crystal; space group; case; method; mean distance to the nearest neighbour [Å]; shortest distance from Se to its first shell of neighbours [Å]; longest distance from Se to its first shell of neighbours [Å]
Nb2W2S7Se; P3m1; +3.6% shear strain between [1-100] and [0001]; r2SCAN+D3(BJ); 2.445; 2.570; 2.574